Computed values

Formula	Symmetry	System	Method	Remark	Result
SC16 GaAs	Pa-3	+1.5% biaxial strain in the (111) plane	LDA	-	energy relative to the unstrained cell 4.185 meV/atom; mean in-plane stress, positive in tension 2.183 GPa
cubic CdMg3	Pm-3m	+2.4% [001] uniaxial strain	CHGNet 0.3.0 (machine-learned potential)	-	energy relative to the unstrained cell 0.580 meV/atom; uniaxial stress, positive in tension 0.394 GPa
wurtzite aluminium nitride	P6_3mc	+0.8% [0001] uniaxial strain	MEAM (force field)	-	energy relative to the unstrained cell 0.501 meV/atom; uniaxial stress, positive in tension 1.956 GPa
monoclinic zirconium titanate	Cm	-1.6% [010] uniaxial strain	PBEsol	-	energy relative to the unstrained cell 2.097 meV/atom; uniaxial stress, positive in tension -2.885 GPa
monoclinic CuNa2F4	P2_1/c	under biaxial strain of -1.5% in the (100) plane	PET-OMat-S (machine-learned potential)	-	energy relative to the unstrained cell 1.533 meV/atom; mean in-plane stress, positive in tension -1.281 GPa
monoclinic SnGeSi10	Cm	under biaxial strain of +2.4% in the (001) plane	GFN1-xTB (tight binding)	-	energy relative to the unstrained cell 12.65 meV/atom; mean in-plane stress, positive in tension 3.560 GPa
trigonal ZnCdSSe	P3m1	+3.6% [0001] uniaxial strain	Stillinger-Weber (force field)	-	energy relative to the unstrained cell 9.709 meV/atom; uniaxial stress, positive in tension 3.694 GPa
Ru4Ge3C	R3	+1% uniaxial strain along [0001]	revTPSS	-	energy relative to the unstrained cell 1.154 meV/atom; uniaxial stress, positive in tension 2.809 GPa
cubic Au5Ca	F-43m	under biaxial strain of -2% in the (111) plane	CHGNet 0.3.0 (machine-learned potential)	-	energy relative to the unstrained cell 4.479 meV/atom; mean in-plane stress, positive in tension -2.114 GPa
rhombohedral HgCdS2	R3m	under biaxial strain of +1.2% in the (0001) plane	PET-OMAD-S (machine-learned potential)	-	energy relative to the unstrained cell 2.045 meV/atom; mean in-plane stress, positive in tension 1.114 GPa
Si5GeN8	Pm	+1.5% biaxial strain in the (001) plane	MACE-MPA-0 (machine-learned potential)	-	energy relative to the unstrained cell 6.351 meV/atom; mean in-plane stress, positive in tension 6.104 GPa
ReMo2WS8	-	2D form, ε_biax = +2.4% in plane	PET-OMAD-S (machine-learned potential)	-	energy relative to the unstrained cell 15.01 meV/atom; mean in-plane stress, positive in tension 3.424 N/m
tetragonal Pt2Co3Mn3	P4mm	-2.4% [110] uniaxial strain	PET-OMat-S (machine-learned potential)	not the ground state	energy relative to the unstrained cell 4.840 meV/atom; uniaxial stress, positive in tension -5.084 GPa
WGeSi2O8	C2/m	+1% uniaxial strain along [010]	PBE	-	energy relative to the unstrained cell 1.093 meV/atom; uniaxial stress, positive in tension 3.724 GPa
tetragonal RuNb	-	+1% [110] uniaxial strain	SevenNet-0 (machine-learned potential)	-	energy relative to the unstrained cell 0.192 meV/atom; uniaxial stress, positive in tension 0.347 GPa
monoclinic NiCo2RuSi8	Cm	shear strain of +2.25% between the [010] and [001] directions	MACE-MPA-0 (machine-learned potential)	-	energy relative to the unstrained cell 1.156 meV/atom; shear stress 1.210 GPa
monoclinic Sr3Ge2As4	P2_1/c	under biaxial strain of -2% in the (001) plane	PBEsol	-	energy relative to the unstrained cell 5.377 meV/atom; mean in-plane stress, positive in tension -1.603 GPa
tetragonal NiPd2PtSi4	P4mm	-3.6% (001) biaxial strain, out-of-plane dimension fixed	MACE-MPA-0 (machine-learned potential)	-	energy relative to the unstrained cell 44.71 meV/atom; mean in-plane stress, positive in tension -16.22 GPa
SiGe	R-3m	-1.5% biaxial strain in the (11-20) plane	PBE	-	energy relative to the unstrained cell 5.535 meV/atom; mean in-plane stress, positive in tension -2.698 GPa
tetragonal Cd5SeTe4	I-4	uniaxially strained by +4.5% along [110], zero transverse strain	bond-order (force field)	-	energy relative to the unstrained cell 12.27 meV/atom; uniaxial stress, positive in tension 2.602 GPa
monoclinic NbScLaNaO6	C2/m	+1% [100] uniaxial strain	PET-OMAD-S+D3(BJ) (machine-learned potential)	-	energy relative to the unstrained cell 0.847 meV/atom; uniaxial stress, positive in tension 2.194 GPa
rhombohedral CrTi2Hf2C5	R-3m	under biaxial strain of -2% in the (0001) plane	PET-OMat-S (machine-learned potential)	-	energy relative to the unstrained cell 13.45 meV/atom; mean in-plane stress, positive in tension -10.37 GPa
rhombohedral indium sulphide	R-3c	under biaxial strain of +3% in the (11-20) plane	PBEsol	-	energy relative to the unstrained cell 11.92 meV/atom; mean in-plane stress, positive in tension 2.977 GPa
tetragonal BiLi4Ag2Sb	P4/nmm	+0.5% [100] uniaxial strain	PET-OMat-S (machine-learned potential)	-	energy relative to the unstrained cell 0.070 meV/atom; uniaxial stress, positive in tension 0.238 GPa